Sc5In2GaN8 (scandium indium gallium nitride) in Cm | LAK | CBM effective mass 0.48 m_e
AgInCl4 (silver indium chloride) in C2/m, -1.5% isotropic strain within the (100) plane | hybrid DFT (HSE06) | calculated electronic band gap 2.70 eV
CuAu-ordered GaAlN2 in P-4m2, +3% biaxial strain in the (110) plane | hybrid DFT (HSE06) | calculated direct band gap 3.799 eV
In3Sb3SeTe8 in Cm, -1.6% isotropic strain within the (001) plane | PBE+D3(BJ) | maximum distance from Se to its first-shell neighbors 2.736 angstrom | strain component in the direction normal to (001) 1.999 %
NbSi6C7 in R3m | SevenNet-0 (machine-learned potential) | elastic tensor component C44 82.84 GPa
GaAlPAs in Pmm2, +0.5% isotropic strain within the (001) plane | DFT (PBEsol) | E_strain 0.409 meV atom⁻¹ | avg. in-plane stress (+ = tension) 0.603 GPa
stannic oxide in P3221, at the lattice parameters of TiO2 | rigid-ion Morse (force field) | lowest zone-centre optic mode frequency (negative when imaginary) 107.0 1/cm
half-Heusler ScAuSn in F-43m, [001] axis strained uniaxially by -1.5% | CHGNet 0.3.0+D3(BJ) (machine-learned potential) (remark: without LO-TO splitting) | highest phonon wavenumber at q = 0 (without LO–TO splitting) 133 1/cm
ordered Nb0.5Ta0.5C in P4/mmm | DFT-LDA (remark: doubtful: it includes the strain energy of another functional's geometry) | heat of formation -0.66 eV atom⁻¹
CdSnGe2O7 in C2, [100] axis strained uniaxially by -1% | LAK | CBM effective mass 0.28 m_e
TaSnSe4 (tantalum tin selenide), sheet, strained -1% along both in-plane axes | DFT (PBE) | electronic DOS in a window of about ±0.2 eV centered on the Fermi energy 0.433 states/eV per atom | E_strain 1.627 meV atom⁻¹ | mean in-plane 2D stress (positive = tensile) -0.700 N/m
CuNiCl4 in Cmmm | DFT (PBE) | net magnetic moment μ 0.17 μB per atom